Computed values

Formula, System, Method, Remark, Result
pristine W(110), "reaction [C2H6N]* + WF6 → F* + [C2H6N]WF5 at a full inhibitor layer of bis(dimethylamino)dimethylsilane (bound by SiMe2(NMe2)2 → SiC4H12N* + C2H6N*; 1.3 per nm²), 1.48 nm² cell", optB88-vdW//r²SCAN+rVV10, not checked against measurements; a lower path may exist; an unconfirmed saddle; other bonds change too, transition-state energy relative to the separated reactants -0.31 eV; activation energy from the adsorbed state 0.30 eV
pristine Mo(110), "reaction Si(NCO)4 → Si(NCO)3* + NCO* at a full inhibitor layer of butanethiol (bound by BuSH → C4H9S* + ½ H2; 5.9 per nm²), less one molecule per cell,, 1.54 nm² cell", optB88-vdW//r²SCAN+rVV10, "not checked against measurements; the inhibitors move aside, over an unknown barrier; the top may be a constrained point on the way into the layer", "transition-state energy relative to the separated reactants 0.51 eV; change in transition-state energy on inhibition, inhibited minus uninhibited, most favourable site on each surface 3.95 eV"
amorphous HfO2 with 6.7×10¹⁴ OH/cm², "reaction HfCl4 → HfCl3* + Cl* at a full inhibitor layer of octylphosphonic acid (bound by OctPO3H2 + OH* → PC8H17O3* + H* + H2O; 5.0 per nm²), 1.19 nm² cell", rev-vdW-DF2//r²SCAN+rVV10, "not checked against measurements; from a constrained structure, not a true saddle; one patch of a glass that a learned potential made; the reference layer relaxed to a lower form", "transition-state energy relative to the separated reactants 3.52 eV; activation energy from the adsorbed state 3.84 eV; change in transition-state energy on inhibition, inhibited minus uninhibited, most favourable site on each surface 5.28 eV"
bare Ru(0001), "reaction [C4H9Si]H* + Hf(NMe2)4 → [C4H9Si]Hf(NMe2)3* + HNMe2 (Hf(NMe2)4 = tetrakis(dimethylamido)hafnium) at a full inhibitor layer of butylsilane (bound by SiH3(nBu) → SiC4H10* + H2; 6.3 per nm²), 1.57 nm² cell", r²SCAN+rVV10, "not checked against measurements; from a constrained structure, not a true saddle; the reference layer relaxed to a lower form", transition-state energy relative to the separated reactants 10.69 eV; activation energy from the adsorbed state 11.36 eV
amorphous SiO2 with 4.1×10¹⁴ OH/cm², "reaction Ru(tmm)(CO)3 → Ru(tmm)(CO)2* + CO (Ru(tmm)(CO)3 = tricarbonyl(trimethylenemethane)ruthenium) at a full inhibitor layer of octylphosphonic acid (bound by OctPO3H2 + OH* → PC8H18O3* + H2O; 4.1 per nm²), 1.45 nm² cell", r²SCAN+rVV10, "not checked against measurements; from a constrained structure, not a true saddle; one patch of a glass that a learned potential made; the slab has a lower form", "transition-state energy relative to the separated reactants 5.79 eV; activation energy from the adsorbed state 6.37 eV; change in transition-state energy on inhibition, inhibited minus uninhibited, most favourable site on each surface 4.75 eV"
pristine Cu(111), "reaction [C6H5FN]* + HfCl4 → Cl* + [C6H5FN]HfCl3 at a full inhibitor layer of FC6H4NH2 (bound by FC6H4NH2 → C6H5NF* + ½ H2; 5.4 per nm²), less one molecule per cell,, 1.48 nm² cell", r²SCAN+rVV10, "not checked against measurements; a lower path may exist; from a constrained structure, not a true saddle; the top may be a constrained point on the way into the layer", transition-state energy relative to the separated reactants 0.71 eV
F-terminated amorphous Al2O3 (7.2 F nm⁻²), "reaction [C5H15NSi]* + HfCl4 → [C5H15NSi]·HfCl4 at a full inhibitor layer of (dimethylamino)trimethylsilane (bound by SiMe3(NMe2) → SiMe3(NMe2)*; 0.9 per nm²), 1.11 nm² cell", HSE06-D3(BJ)//r²SCAN+rVV10, not checked against measurements; one patch of a glass that a learned potential made; the slab has a lower form, transition-state energy relative to the separated reactants 0.98 eV; activation energy from the adsorbed state 2.47 eV; energy change of reaction from isolated reactants to adsorbed products 0.10 eV; E(separated products) − E(separated reactants) 1.15 eV
bare TiN(100), "reaction Ru(chd)(CO)3 → Ru(chd)(CO)2* + CO* (Ru(chd)(CO)3 = tricarbonyl(1,3-cyclohexadiene)ruthenium) at a full inhibitor layer of 3-hexyne (bound by hexyne → C6H9* + ½ H2; 2.8 per nm²), less one molecule per cell,, 1.78 nm² cell", r²SCAN+rVV10, "not checked against measurements; from a constrained structure, not a true saddle", "transition-state energy relative to the separated reactants -0.04 eV; activation energy from the adsorbed state 0.89 eV; change in transition-state energy on inhibition, inhibited minus uninhibited, most favourable site on each surface 0.89 eV"
amorphous WO3 with 4.1 OH per nm² (a model of tungsten's native oxide), "reaction [C2H5O]* + MoCl5 → Cl* + [C2H5O]MoCl4 at a full inhibitor layer of ethanol (bound by EtOH + OH* → C2H5O* + H2O; 3.4 per nm²), 1.46 nm² cell", HSE06-D3(BJ)//r²SCAN+rVV10, not checked against measurements; a higher saddle may lie on the way; an unconfirmed saddle; one patch of a glass that a learned potential made, transition-state energy relative to the separated reactants 1.17 eV; activation energy from the adsorbed state 2.28 eV
"bare cubic TaN(100), distorted", "reaction Hf(NMe2)4 → C8H23HfN4* + H* (by C-H scission, on the surface's metal atoms; Hf(NMe2)4 = tetrakis(dimethylamido)hafnium) at a full inhibitor layer of ethanol (bound by EtOH → C2H5O* + ½ H2; 7.8 per nm²), 1.54 nm² cell", r²SCAN+rVV10, "not checked against measurements; from a constrained structure, not a true saddle; its electronic state is in doubt; the ideal slab's distortion is peculiar to this cell", "transition-state energy relative to the separated reactants 4.13 eV; activation energy from the adsorbed state 4.71 eV; change in transition-state energy on inhibition, inhibited minus uninhibited, most favourable site on each surface 7.56 eV"
OH-covered wurtzite CoO(0001) (5.7 bridging OH/nm²) as a model for the native oxide on Co, "reaction O-H* + Hf(NMe2)4 → O-Hf(NMe2)3* + HNMe2 (Hf(NMe2)4 = tetrakis(dimethylamido)hafnium) at a full inhibitor layer of butylphosphonic acid (bound by BuPO3H2 → PC4H10O3* + H*; 2.8 per nm²), less one molecule per cell,, 1.40 nm² cell", r²SCAN+rVV10, "not checked against measurements; from a constrained structure, not a true saddle; the true top may be higher", transition-state energy relative to the separated reactants -0.84 eV
pristine Rh(111), "reaction MoCl5 → MoCl4* + Cl* at a full inhibitor layer of butanethiol (bound by BuSH → C4H9S* + ½ H2; 7.0 per nm²), less one molecule per cell,, 0.99 nm² cell", r²SCAN+rVV10, "not checked against measurements; an inhibitor lifts off the surface, over an unknown barrier; includes a rearrangement of the surface; r2SCAN+rVV10's magnetism here may be an artefact; the inhibitors move aside, over an unknown barrier; the reference layer relaxed to a lower form; the top may be a constrained point on the way into the layer", "transition-state energy relative to the separated reactants 1.66 eV; change in transition-state energy on inhibition, inhibited minus uninhibited, most favourable site on each surface 6.59 eV"